Computed values

P at the Σ5 [001] symmetric tilt grain boundary with (310) boundary plane in fcc Cu, sitting substitutionally on Cu positions, solute excess counted as 4.95 solute atoms per nm²
functional: r2SCAN
shortest P-Cu distance: 2.25 Å
Bader charge of the P solute: -0.54 e
expansion normal to the boundary, relative to the clean one: 0.05 Å